DFT-r2SCAN predicts that wurtzite GaAs (P63mc) has a compression modulus of 72 GPa. When GaAs (cubic, F-43m) is measured, the bulk modulus is 75 GPa. r²SCAN+U predicts that Bi2Ga2Cr2O9 (Pbam) has a compression modulus of 106 GPa. DFT-r2SCAN gives Nb5Mn4Fe (P4/mmm) a compression modulus of 219 GPa. DFT-r2SCAN gives LaAgAu4 (F-43m) a compression modulus of 115 GPa. DFT-r2SCAN predicts that LaNiAl3 (Pnma) has a compression modulus of 83 GPa. r²SCAN+U gives ZnCrO3 (C2/c) a compression modulus of 177 GPa. DFT-r2SCAN gives Pt2O3F2 (P-1) a compression modulus of 135 GPa. DFT-r2SCAN gives KO3 (I4/mcm) a compression modulus of 22 GPa. r²SCAN+rVV10 predicts that CaAg2GeSe4 (I222) has a compression modulus of 41 GPa. r²SCAN+rVV10 gives Sc2Te3 (P21/m) a compression modulus of 38 GPa. DFT-r2SCAN gives Zr3Co2Pd (P4/mmm) a compression modulus of 137 GPa. DFT-r2SCAN gives Y2PtS (Cmcm) a compression modulus of 99 GPa.